Crystal  Space group  System  Method  Remark  Result
3C-carborundum  -  potassium atom occupying a carbon lattice site (KC)  r2SCAN meta-GGA  the spin is unsure  number of unpaired electrons in the +4 charge state 1; number of unpaired electrons in the +3 charge state 0.0; number of unpaired electrons in the +2 charge state 1; number of unpaired electrons in the 0 charge state 1; m_loc(K), q = +4, PAW-sphere projection 0.03 μB; m_loc(K), q = +2, PAW-sphere projection 0.02 μB
zinc-blende boron monophosphide  -  cobalt atom occupying a boron lattice site (CoB)  r2SCAN meta-GGA  -  number of unpaired electrons in the +1 charge state 1; m_loc(Co), q = +1, PAW-sphere projection 0.62 μB
ZnInGaO4 (IGZO)  R3m  magnesium atom occupying a gallium lattice site (MgGa)  r2SCAN meta-GGA  -  number of unpaired electrons in the 0 charge state 1; number of unpaired electrons in the -1 charge state 0.0
ZnO (zinc monoxide)  -  interstitial arsenic atom (As_i)  r2SCAN meta-GGA  the spin is unsure; a lower state may be missing  number of unpaired electrons in the +3 charge state 0.0; number of unpaired electrons in the +1 charge state 0.0; number of unpaired electrons in the 0 charge state 1; m_loc(As), q = 0, PAW-sphere projection 0.33 μB
wurtzite beryllium monoxide  P6_3mc  lithium atom occupying a beryllium lattice site (LiBe)  r2SCAN meta-GGA  -  number of unpaired electrons in the 0 charge state 1; number of unpaired electrons in the -1 charge state 0.0
HfO2 (hafnium(IV) oxide)  Pca2_1  interstitial argon atom (Ar_i)  r2SCAN meta-GGA  the spin is unsure; a lower state may be missing  number of unpaired electrons in the +4 charge state 0.0; number of unpaired electrons in the 0 charge state 0.0; number of unpaired electrons in the -1 charge state 1; number of unpaired electrons in the -2 charge state 0.0; m_loc(Ar), q = -1, PAW-sphere projection 0.01 μB
2H-MoTe2  P63/mmc  Sb on Mo's site  r2SCAN+rVV10  the spin is unsure  number of unpaired electrons in the +1 charge state 2; number of unpaired electrons in the 0 charge state 1; number of unpaired electrons in the -2 charge state 1; m_loc(Sb), q = +1, PAW-sphere projection 0.01 μB; m_loc(Sb), q = 0, PAW-sphere projection 0.01 μB; m_loc(Sb), q = -2, PAW-sphere projection 0.02 μB
HfZrO4  Cmmm  Al on Hf's site  r2SCAN meta-GGA  -  number of unpaired electrons in the +2 charge state 1; number of unpaired electrons in the +1 charge state 0.0; number of unpaired electrons in the 0 charge state 1; number of unpaired electrons in the -1 charge state 0.0
zinc-blende boron nitride  -  interstitial nickel atom (Ni_i)  r2SCAN meta-GGA  a lower state may be missing  number of unpaired electrons in the +2 charge state 2; number of unpaired electrons in the +1 charge state 1; number of unpaired electrons in the 0 charge state 0.0; number of unpaired electrons in the -2 charge state 0.0; m_loc(Ni), q = +2, PAW-sphere projection 1.23 μB; m_loc(Ni), q = +1, PAW-sphere projection 0.39 μB
ZrO2  Pca21  interstitial Pt  r2SCAN meta-GGA  the spin is unsure; a lower state may be missing  number of unpaired electrons in the +5 charge state 1; number of unpaired electrons in the +4 charge state 0.0; number of unpaired electrons in the +2 charge state 0.0; number of unpaired electrons in the 0 charge state 0.0; number of unpaired electrons in the -4 charge state 0.0
sinoite (disilicon dinitride oxide)  -  interstitial boron atom (B_i)  r2SCAN meta-GGA  the spin is unsure; a lower state may be missing  number of unpaired electrons in the +3 charge state 0.0; number of unpaired electrons in the +2 charge state 1; number of unpaired electrons in the +1 charge state 0.0; number of unpaired electrons in the 0 charge state 1; number of unpaired electrons in the -1 charge state 0.0; number of unpaired electrons in the -2 charge state 1
InAl7N8  Cm  Ni on Al's site, an ordered alloy, on the 2a site with 4 N neighbours at a mean 1.91 Å  r2SCAN meta-GGA  -  number of unpaired electrons in the +2 charge state 1; number of unpaired electrons in the +1 charge state 2; number of unpaired electrons in the 0 charge state 3; number of unpaired electrons in the -1 charge state 2; number of unpaired electrons in the -2 charge state 1; m_loc(Ni), q = +2, PAW-sphere projection 0.91 μB